Computed values

According to r2SCAN, LiCu2Ge [Fm-3m] has a polarization-dependent reflectance difference (633 nm) of 0 points and a red-green coordinate a* minus yellow-blue coordinate b* of 66.6.
At the r2SCAN level, Sc3Ti2N4 [P-3m1] shows a polarization-dependent reflectance difference (633 nm) of 1 points.
According to r2SCAN, MgHf3N4 [Pm-3m] has a polarization-dependent reflectance difference (633 nm) of 0 points.
According to r²SCAN+rVV10, Bi3SeS3 [P21/m] has a polarization-dependent reflectance difference (633 nm) of 13 points, an avg. imaginary dielectric constant from band-to-band transitions (800–2500 nm) of 7.8, an average 700–1350 nm optical absorption per particle volume for a small spherical nanoparticle in water of 7.1 μm² per μm³ and an average 400–700 nm optical absorption per particle volume for a small spherical nanoparticle in water of 10.9 μm² per μm³.
At the r2SCAN level, Pr5Bi4Te [I4/m] shows a polarization-dependent reflectance difference (633 nm) of 0 points.
According to r²SCAN+rVV10, Sc3Se4 [C2/m] has a polarization-dependent reflectance difference (633 nm) of 5 points, an avg. imaginary dielectric constant from band-to-band transitions (800–2500 nm) of 3.4, an average 700–1350 nm optical absorption per particle volume for a small spherical nanoparticle in water of 12.7 μm² per μm³ and an average 400–700 nm optical absorption per particle volume for a small spherical nanoparticle in water of 7.7 μm² per μm³.
At the r2SCAN level, Cs4Tl2O [R-3m] shows a polarization-dependent reflectance difference (633 nm) of 8 points, an avg. imaginary dielectric constant from band-to-band transitions (800–2500 nm) of 5.0, an average 700–1350 nm optical absorption per particle volume for a small spherical nanoparticle in water of 3.1 μm² per μm³ and an average 400–700 nm optical absorption per particle volume for a small spherical nanoparticle in water of 30.4 μm² per μm³.
At the r2SCAN level, Ca4Nb25O40 [P2/m] shows a polarization-dependent reflectance difference (633 nm) of 17 points, an avg. imaginary dielectric constant from band-to-band transitions (800–2500 nm) of 8.0, an average 700–1350 nm optical absorption per particle volume for a small spherical nanoparticle in water of 5.9 μm² per μm³ and an average 400–700 nm optical absorption per particle volume for a small spherical nanoparticle in water of 17.5 μm² per μm³.
According to r2SCAN, K3Ta12O31 [Pm] has a polarization-dependent reflectance difference (633 nm) of 1 points, an avg. imaginary dielectric constant from band-to-band transitions (800–2500 nm) of 0.0, an average 700–1350 nm optical absorption per particle volume for a small spherical nanoparticle in water of 0.268 μm² per μm³ and an average 400–700 nm optical absorption per particle volume for a small spherical nanoparticle in water of 0.2 μm² per μm³.
According to r²SCAN+rVV10, Ta4N5 [I4/m] has a polarization-dependent reflectance difference (633 nm) of 15 points.
At the r²SCAN+rVV10 level, Sr4Nb3O10 [I4/mmm] shows a polarization-dependent reflectance difference (633 nm) of 28 points.
According to r2SCAN, HfTi2N3 [Immm] has a polarization-dependent reflectance difference (633 nm) of 9 points, an avg. imaginary dielectric constant from band-to-band transitions (800–2500 nm) of 20.8, an average 700–1350 nm optical absorption per particle volume for a small spherical nanoparticle in water of 1.8 μm² per μm³ and an average 400–700 nm optical absorption per particle volume for a small spherical nanoparticle in water of 47.3 μm² per μm³.
According to r2SCAN, ScZrOs2 [Fm-3m] has a polarization-dependent reflectance difference (633 nm) of 0 points, an avg. imaginary dielectric constant from band-to-band transitions (800–2500 nm) of 10.2, an average 700–1350 nm optical absorption per particle volume for a small spherical nanoparticle in water of 9.0 μm² per μm³ and an average 400–700 nm optical absorption per particle volume for a small spherical nanoparticle in water of 7.6 μm² per μm³.
At the r2SCAN level, MgTi2O4 [R3m] shows a polarization-dependent reflectance difference (633 nm) of 69 points, an avg. imaginary dielectric constant from band-to-band transitions (800–2500 nm) of 12.6, an average 700–1350 nm optical absorption per particle volume for a small spherical nanoparticle in water of 23.2 μm² per μm³ and an average 400–700 nm optical absorption per particle volume for a small spherical nanoparticle in water of 9.2 μm² per μm³.
According to r2SCAN, Sc5GeTe5 [C2/m] has a polarization-dependent reflectance difference (633 nm) of 4 points, an avg. imaginary dielectric constant from band-to-band transitions (800–2500 nm) of 4.9, an average 700–1350 nm optical absorption per particle volume for a small spherical nanoparticle in water of 3.9 μm² per μm³ and an average 400–700 nm optical absorption per particle volume for a small spherical nanoparticle in water of 12.5 μm² per μm³.
According to r2SCAN, Hf7N8 [P-1] (wavelength: 633, thickness: 10) has a polarization-dependent reflectance difference (633 nm) of 11 points.